DFT results

Task: estimate the DFT-LDA result for CrPd<sub>6</sub>In [P4/mmm, No. 123].
Answer: DOS within ~0.4 eV of E<sub>F</sub> 0.932 states/eV per atom and largest on-site spin moment 2.879 μB

Task: estimate the HSE result for N substituting for O in SrRuOsO6 [P312] (16.7% N).
Answer: total spin magnetic moment of the cell 1 μB and largest on-site spin moment 1.156 μB

Q: What does HSE give for Sn substituting for Bi (site 2 of 2) in IrBi2O6 [Pc] (25% Sn)?
A: The DOS within ~0.4 eV of E<sub>F</sub> is 0.217 states/eV per atom.

Q: What does r²SCAN give for CdHg<sub>2</sub>Zn<sub>3</sub>Te<sub>6</sub> [Pmm2, No. 25]?
A: The computed E<sub>g</sub> is 0.7 eV.

Q: What does HSEsol give for the (11-20) face of KCrO<sub>2</sub> [P6<sub>3</sub>/mmc, No. 194] (7.6 Å film) (remark: not the ground state)?
A: The electron affinity χ is 0.8 eV.

Q: What does r2SCAN+rVV10 give for an O-on-N substitution (ON) in AuLi7N2 [Cmmm] (1 out of 12)?
A: The energy of substitution is -4.3 eV.

Q: What does r2SCAN+SOC give for Ti<sub>2</sub>PdN [R-3m, No. 166] (remark: doubtful: the average over energy may be far from the value at the Fermi level itself, and can even change the other way)?
A: The DOS within ~0.4 eV of E<sub>F</sub> is 0.618 states/eV per atom.

Q: What does r2SCAN+D3(BJ) give for ordered Ba<sub>0.5</sub>Sr<sub>0.5</sub>O<sub>2</sub> [Cmmm, No. 65]?
A: The energy relative to the composition-weighted average of BaO<sub>2</sub> and SrO<sub>2</sub> in their I4/mmm forms is 34.09 meV per atom.